DFT results

Ta2ScLaO8 [P2] / r²SCAN / heat of formation: -3.49 eV/atom
LiH$_{4}$AsCO$_{3}$ [P2$_{1}$/c, No. 14] / LDA (remark: doubtful: it includes the strain energy of another functional's geometry) / heat of formation: -1.11 eV/atom